Crystal & Space group & Method & Result \\
\hline
europium oxysulfate (Eu$_{2}$O$_{2}$(SO$_{4}$)) & No. 15 & r2SCAN & plasma frequency 0.25 eV; rms Fermi velocity 0.69 ×10⁵ m/s; resistivity times mean free path 624 ×10⁻¹⁶ Ω m²; lowest plasma frequency 0.06 eV; highest plasma frequency 0.32 eV; resistivity times mean free path along best axis 378 ×10⁻¹⁶ Ω m² \\
TaFe4Pt & F-43m & r2SCAN & plasma frequency 2.99 eV; rms Fermi velocity 3.92 ×10⁵ m/s; resistivity times mean free path 23.1 ×10⁻¹⁶ Ω m²; spin polarisation of current 57 % \\
LaCoCuAl$_{5}$ & No. 44 & r2SCAN & plasma frequency 4.35 eV; rms Fermi velocity 5.85 ×10⁵ m/s; resistivity times mean free path 16.2 ×10⁻¹⁶ Ω m²; lowest plasma frequency 3.92 eV; highest plasma frequency 4.68 eV; resistivity times mean free path along best axis 13.3 ×10⁻¹⁶ Ω m² \\
Sc$_{2}$WRu$_{5}$Si$_{2}$ & No. 127 & r2SCAN & plasma frequency 0.90 eV; rms Fermi velocity 2.40 ×10⁵ m/s; resistivity times mean free path 178 ×10⁻¹⁶ Ω m²; lowest plasma frequency 0.84 eV; highest plasma frequency 0.93 eV; resistivity times mean free path along best axis 147 ×10⁻¹⁶ Ω m² \\